amorphous In-Ga-Zn-O (In:Ga:Zn = 2:3:1), 12 Zn atoms, defect-free quenched configuration #4 / r2SCAN (remark: such values missed their lab check; a learned potential made the glass) / mean size of the quadrupole coupling C_Q of ⁶⁷Zn (over all): 21.2 MHz / mean size of the quadrupole coupling C_Q of ⁶⁷Zn (over the 9 bonded to 4 O): 21.7 MHz / mean size of the quadrupole coupling C_Q of ⁶⁷Zn (over the 3 bonded to 5 O): 19.6 MHz
ordered In0.5Al0.5P (P-4m2, tetragonal), vanadium substituting for indium / r²SCAN with HSE06 band edges (remark: less sure for a partly filled d or f shell; this method missed its lab check) / transition level above valence band (+1/0): 0.31 eV / transition level below conduction band (+1/0): 1.96 eV / transition level above valence band (0/-1): 1.79 eV / transition level below conduction band (0/-1): 0.48 eV
bare (0001) face of beta-Si3N4, Si atom (in C5H16NSi2; bonded to N and 3 C) of reacted SiMe3(NHSiMe3) (split into C5H16NSi2 (on N and Si) and CH3 (on Si)), at a coverage of 0.67/nm² / HSE06 ΔSCF on r²SCAN+rVV10 geometries (remark: its lab check passed, but had no case like this; the surface is metastable, as it has a lower form; other products may be lower) / core-level Si 2p3/2 binding energy (from the vacuum level of the adsorbate-free surface, calibrated to one measured line): 107.09 eV / core-level Si 2p3/2 binding-energy shift (relative to the substrate's own line): 0.28 eV
the reaction Al(CH3)2Cl* → Al(CH3)2* + Cl* on Al/Co-terminated CoAl(110) precovered with 3.3 PF3 per nm², 0.91 nm² cell / rev-vdW-DF2 (remark: this method missed its lab check on clean surfaces' barriers; an adsorbate has partly split; the saddle is mainly another motion than the bond's breaking) / activation barrier from the adsorbed reactant: 0.13 eV
OH-terminated a-Al2O3, reconstructed, then dosed with HF at 5.4 nm⁻², recoil ejection of H2O from the surface, 1.11 nm² cell at 0 K, H2O (no covalent bonds to the surface, O 0.96 Å under the highest atom) kicked as a whole along the outward normal / r2SCAN (remark: a learned potential made the glass) / mean O-H bond length within the group (before the kick): 0.97 Å / O-H distance at its nearest contact with the surface (before the kick): 1.51 Å / total Bader charge of the group (before the kick): 0.05 e / Bader charge of the kicked O (before the kick): -1.36 e
the reaction Rh(cod)(Cp)* → Rh(Cp)* + cod* on Rh(111) precovered with 5.1 H per nm², 1.57 nm² cell, cod: 1,5-cyclooctadiene / r²SCAN+rVV10//rev-vdW-DF2 (remark: the same calculation in rev-vdW-DF2 missed its lab check on clean surfaces' barriers; any barrier to entering the layer is left out; DFT didn't follow the whole path; the slab's lower magnetic state isn't used) / energy of the transition state relative to the gas-phase reactant: -0.18 eV
polar Pca2₁ Hf0.5Zr0.5O2 containing Sr on 3.12% of cation sites together with compensating O-site vacancies on 1.56% of O sites, film constrained in plane to the (001) net of the polar phase, biaxially strained by +3%, own lowest-energy orientation, alloy modeled by one Zr16Hf15SrO63 SQS / r²SCAN+rVV10 / effective coordination number of Sr: 6.3 / mean bond length of Sr: 2.464 Å / effective coordination number of Hf: 6.4 / mean bond length of Hf: 2.134 Å / effective coordination number of Zr: 6.4 / mean bond length of Zr: 2.150 Å
Sn(N(CH3)2)4 + SiH4 → Sn(N(CH3)2)3(SiH3) + HN(CH3)2 (silylation, gas phase) / transition-state theory with Eckart tunneling on r²SCAN-D4//ωB97X-D3(BJ) (remark: not checked against measurements) / log10 of the rate constant in cm³ molecule⁻¹ s⁻¹ (100 °C, high-pressure limit): -26.5 / log10 of the rate constant in cm³ molecule⁻¹ s⁻¹ (200 °C, high-pressure limit): -23.5 / log10 of the rate constant in cm³ molecule⁻¹ s⁻¹ (300 °C, high-pressure limit): -21.4 / log10 of the rate constant in cm³ molecule⁻¹ s⁻¹ (400 °C, high-pressure limit): -20.0
monoclinic gallium sesquioxide, phosphorus substituting for oxygen, Wyckoff position 4i, 3-fold coordinated by Ga, average bond length 1.87 Å / HSE06 (remark: an unsure finite-size correction; the host's gap may be too narrow; not checked against measurements) / transition level above valence band (+7/+5): 0.92 eV / transition level below conduction band (+7/+5): 3.29 eV
amorphous ternary oxide containing indium and zinc in a mole ratio of 5 to 1, In atom (bonded to 5 O; 2.27 Å from the defect) at an O vacancy holding two H (charge 0; as two H on metals; the missing O was bonded to 3 In; nearest metals In at 1.8 Å, In at 2.3 Å, In at 2.4 Å, In at 3.1 Å and In at 3.3 Å) / r2SCAN (remark: such values missed their lab check, which had only other elements; a learned potential made the glass) / quadrupole coupling C_Q of ¹¹⁵In: 293 MHz / field-gradient asymmetry η: 0.43
gaseous IrO(hfac)(CO), hfac: hexafluoroacetylacetonate / PW6B95-D3(BJ)//ωB97X-D3(BJ) (remark: the singlet is spin-contaminated, so the true gap may be twice this; strong spin-orbit coupling is left out) / energy of the singlet relative to the triplet: 27.3 kJ/mol
IrAl3 (P6_3/mmc, hexagonal), free-standing (0001) slab, 1.16 nm thick,, 9-layer slab, Al-terminated on both sides, surface layer 1.32 Å above the next Al/Ir layer before relaxation / PBEsol on rescaled r²SCAN geometries / largest atomic magnetic moment: 0.11 μB / lowest atomic magnetic moment (negative if opposed to the largest): 0.00 μB / net sum of the atomic magnetic moments (per 12-atom cell): 0.41 μB